DFT results

We ran r2SCAN+D3(BJ) on a Ge_As center (site 3 of 4) in InGa3As4 (space group Pm) (1 in 16) and found that its energy of substitution is 1.4 eV.
When Mg4Pb4TeS3Se4 (space group P1) is calculated with DFT-r2SCAN, the CBM effective mass is 0.43 m_e.
We ran DFT-HSE06 on MgGeSbAs (space group I212121) and found that its bulk modulus B_0 is 51 GPa.
When Ga3SiCP3 (space group Pm) is calculated with DFT-r2SCAN, the S-wave velocity of the polycrystalline material is 4.227 km s⁻¹ and the Debye characteristic temperature from elastic data is 538.7 K.
When a W_Zr center in K2NiF4-type Ba2ZrO4 (1 in 5) is calculated with r2SCAN+D3(BJ) (remark: doubtful: the run may have ended in a false, metastable or unconverged electronic or spin state), the energy of substitution is 5.3 eV.
When Si substituting for Sb in La3SbO3 (space group P-1) (1 in 4) is calculated with r2SCAN+D3(BJ) (remark: doubtful), the energy of substitution is 2.2 eV.
When Nb2WS6 (space group C2/m) is calculated with r2SCAN+D3(BJ), the a is 15.53 Å, the length of lattice vector b is 3.345 Å, the lattice constant c is 7.079 Å, the D_calc is 5.381 g/cm3, the mean nearest-neighbour (NN) spacing is 2.417 Å and the β angle of the conventional unit cell is 109.4 degrees.
We ran DFT-r2SCAN on Zn4STe3 (space group Cm) and found that its absorption edge at α = 10 μm⁻¹ is 3.037 eV, its optical reflectivity at a wavelength of 589 nm is 24.48 %, its index of refraction n for 589 nm light is 2.955, its imaginary part of the refractive index at 589 nm is 0.090, its index of refraction n for 193 nm light is 1.822 and its imaginary part of the refractive index at 193 nm is 2.244.
When the Pd7ZnSb2As2(100) surface (space group I4/mmm) (8.0 Å film) is calculated with DFT-r2SCAN, the E_vac − E_F is 4.6 eV.
We ran rev-vdW-DF2 on Ta3Te2 (space group I4/mmm) (remark: doubtful: it includes the strain energy of another functional's geometry) and found that its ΔE_f is -0.2 eV per atom.
We ran DFT-HSE06 on Cs4KRb3Cd8Sb4As4 (space group P1) and found that its cell volume per atom is 34 A^3/atom.
We ran HISS on the Hf2S3(11-20) surface (space group R-3) (9.1 Å film) (remark: doubtful: it includes the strain energy of another functional's geometry) and found that its surface energy per unit area is 0.8 J m-2.
We ran HSE03 on the Ti3WAl2C2(11-20) surface (space group P3m1) (7.5 Å film) (remark: doubtful: it includes the strain energy of another functional's geometry) and found that its surface energy per unit area is 2.8 J m-2.
We ran DFT-HSE06 on a film with its surfaces parallel to the (110) planes of Y2RuCo (about 7 Å thick, with Pt for the outermost Co) and found that its calculated band gap is 0.0 eV.
We ran r2SCAN+rVV10 on Ti2ZrMoSeS7 (space group Cm) and found that its ΔE_f is -1.4 eV per atom.
When a neutral Se interstitial in Cd3Zn2SSe4 (space group Cm) (30-atom cell, from the pure elements) is calculated with DFT-PBEsol, the ΔE_f is 1.6 eV.